Calculated properties

Calculations on a Zn atom (bonded to 4 O at 1.95 to 2.07 Å) in amorphous InGaZnO4 of low density (5.24 g/cm³) (defect-free, quenched sample 1) with LAK on r²SCAN geometries (remark: such values missed their lab check; a learned potential made the glass; the sign means little, as η is near 1) yield a quadrupole coupling C_Q of ⁶⁷Zn of 16.4 MHz.